Calculated properties

tetragonal Ru1 Ta6 V1 (I4/mmm), Fe replacing Ru, 1 in 4 / DFT-r2SCAN / density of electronic states g(E) within roughly 0.4 eV on either side of the Fermi level: 0.955 states/eV per atom
rhombohedral Bi3 S4 (R-3m), P replacing S (3-fold site), 1 in 16 / DFT (LDA) / density of electronic states g(E) within roughly 0.4 eV on either side of the Fermi level: 0.335 states/eV per atom
CrFe8Ge3 (C2), far pair / DFT-r2SCAN / density of electronic states g(E) within roughly 0.4 eV on either side of the Fermi level: 0.555 states/eV per atom / spin polarization near E_F: -10.81 % / net μ_spin per cell: 38.68 Bohr magnetons / largest atomic spin magnetic moment: 2.548 Bohr magnetons
monoclinic Co8 Rh1 Ti3 (P2/m) / mBEEF (remark: doubtful) / density of electronic states g(E) within roughly 0.4 eV on either side of the Fermi level: 0.580 states/eV per atom / spin polarization near E_F: -82.42 % / largest atomic spin magnetic moment: 1.557 Bohr magnetons
monoclinic C3 Ge1 Si3 Sn1 (Pm), neutral Ge-site vacancy, 32-atom cell / DFT-PBEsol / density of electronic states g(E) within roughly 0.4 eV on either side of the Fermi level: 0.119 states/eV per atom
trigonal O1 Zr2 (P-31m) / BEEF-vdW (remark: doubtful: the average over energy may be far from the value at the Fermi level itself, and can even change the other way) / density of electronic states g(E) within roughly 0.4 eV on either side of the Fermi level: 0.517 states/eV per atom
orthorhombic Ir4 Mo3 Ni2 W3 (Imm2) / DFT-r2SCAN / density of electronic states g(E) within roughly 0.4 eV on either side of the Fermi level: 0.749 states/eV per atom / alloy formation enthalpy from the P-6m2 parent compounds Mo3Ir2Ni and W3Ir2Ni: 0.966 meV atom⁻¹
Hf10Ga6C (P-31m) / DFT-PBEsol / density of electronic states g(E) within roughly 0.4 eV on either side of the Fermi level: 0.680 states/eV per atom / G_H: 76.89 GPa / Young's modulus E in the Hill approximation: 193.6 GPa / c11: 257.6 GPa / c12: 100.7 GPa / c13: 74.94 GPa
hexagonal aluminum diboride (P6/mmm), Li replacing Al, 1 in 24 / GAM / density of electronic states g(E) within roughly 0.4 eV on either side of the Fermi level: 0.117 states/eV per atom
MoP (P3m1), Nb substituting for Mo, 1 in 18 / DFT-HSE06 / density of electronic states g(E) within roughly 0.4 eV on either side of the Fermi level: 0.333 states/eV per atom
monoclinic Au2 In3 P4 Sb1 (Cm) / DFT-r2SCAN / density of electronic states g(E) within roughly 0.4 eV on either side of the Fermi level: 0.433 states/eV per atom
trigonal Cu1 Hf1 Sn1 (P31m), Au replacing Cu, 1 in 9 / r²SCAN+D3(BJ)-ATM+SOC / density of electronic states g(E) within roughly 0.4 eV on either side of the Fermi level: 0.425 states/eV per atom